First-principles data

| formula | space group | case | theory | result |
|---|---|---|---|---|
| L10 manganese aluminum(110) surface | - | - | r²SCAN | WF 4.56 eV |
| Zr2CuGe4 | Amm2 | (001) surface | r²SCAN | surface energy per unit area 0.69 J m⁻² |